First-principles data

When the reaction Y-O + HF → Y-F + H-O of one molecule with one Y-O bond in a-Y$_{2}$Si$_{2}$O$_{7}$ (at one 2.26 Å bond picked for a low transition state and for a low product, with the attacked Y bonded to 8 O, and the leaving O to 1 Si and 2 Y at angles of 98° and 141° to the bond) is calculated with rev-vdW-DF2 on r2SCAN+rVV10 geometries (remark: the same calculation in r2SCAN+rVV10 missed its lab check on reaction energies; a learned potential made the glass; other bonds change too; the search is unsure in glasses with a metal; the molecule falls apart with no barrier; the attacked bond doesn't fully break), the ΔE$_{r}$ with respect to the isolated gas molecule and the empty glass host (exothermic if < 0) is -2.04 eV.